Simulation summary

Crystal, System, Functional, Remark, Result
SiCl2F2* on mixed Ru/Si-terminated RuSi(110) (CsCl structure), -, rev-vdW-DF2, -, d(F–Si) in the adsorbate 1.58 Å; d(Si–Cl) in the adsorbate 2.02 Å
amorphous SiO2 on single-layer MoS2, Si atom (bonded to 4 O at 1.54 to 1.67 Å; 1.5 Å from the defect's centre; 2.0 Å into the amorphous SiO2 from the interface) at an O dangling bond (backed by one Si) (charge -1; 0.7 Å into the amorphous SiO2 from the interface) in a stack, HSE06 on HSE06+D3(BJ) geometries, one small model of the interface, ground-state Si partial charge from intrinsic atomic orbitals 1.75 e
a-SiO2 with 4.1 F/nm², "ligand transfer F* + Si(CH3)4 → CH3* + SiF(CH3)3, which hands CH3 to a top Si atom (originally bonded to 3 O and 1 F), 1.45 nm² surface cell", rev-vdW-DF2//r2SCAN+rVV10, r2SCAN+rVV10 missed its lab check on barriers; one patch of a glass that a learned potential made, "intrinsic barrier from the adsorbed state 2.53 eV; transition-state energy relative to the separated reactants 2.12 eV; barrier for the reverse step, starting from the adsorbed products 2.46 eV; Ea,overall (largest rise from any state to a later one, incl. desorption) 2.53 eV"
wurtzite cadmium selenide, N interstitial (N_{i}), r2SCAN+rVV10 with HSE06 band edges, "a lower state may be missing; spin-orbit coupling matters here, and is left out", (+/0) donor level above the valence band 0.88 eV; donor ionization energy (+/0) 0.70 eV